Calculations on BiAl2As [I-42d] with G0W0 with spin-orbit coupling yield a computed band gap of 1.33 eV.
With HSE06, we obtain for Cd2CaO3 [Cmcm] a computed band gap of 1.90 eV.
With HSE06, we obtain for VNaO2F2 [P2/c] a computed band gap of 4.62 eV.
Calculations on Ir2La [Fd-3m] with r2SCAN yield a computed band gap of 0.00 eV. Experimentally, it has a band gap of 0 eV (a metal, no gap).